Computed values

Au2Cu2Sn (100) in P4/mbm, No. 127, thickness t = 6.9 Å by GGA-PBEsol (remark: doubtful) -> electronic density of states near the Fermi level (within about 0.2 eV) 0.385 states/eV per atom
BaH4O4P2 in P2/c, No. 13, neutral Ba vacancy (V_{Ba}), pure-element reservoirs, 44-atom supercell by MACE-MPA-0+D3(BJ) (machine-learned potential) -> ΔEf 7.84 eV
MgPb2Se3 (10-10) in P-3m1, No. 164, thickness t = 7.2 Å by HSE -> nearest-neighbor distance averaged over all atoms 2.680 Å, vertical distance between the film's topmost and bottommost nuclei 7.455 Å, shortest nearest-neighbor distance 2.441 Å
AlAuCa in Pnma, No. 62, neutral Ca vacancy (V_{Ca}), pure-element reservoirs, 24-atom supercell by r²SCAN+SOC (remark: doubtful: it includes the strain energy of another functional's geometry) -> ΔEf 2.56 eV
F3HLi4 in Pm-3m, No. 221, neutral H vacancy (V_{H}), pure-element reservoirs, 32-atom supercell by GGA-PBEsol -> ΔEf 1.86 eV
K2NaNbSe4 in I-42m by TASK -> CBM effective mass 1.07 mₑ
Ge2IrMg4Rh (11-20) in P-6m2, No. 187, thickness t = 6.4 Å by PET-OMat-S (machine-learned potential) -> E_surf 1.06 J/m²
Y2PdCuAl4 in Amm2, (010) surface, 8.5 Å film by GGA-PBEsol -> E_surf 1.63 J/m²